| Formula | Symmetry | lab value | Theory | Computed minimum direct band gap [eV] |
|---|---|---|---|---|
| BaSnS2 | P21/c | band gap = 2.4 eV (monoclinic) | DFT-HSE06 | 1.90 |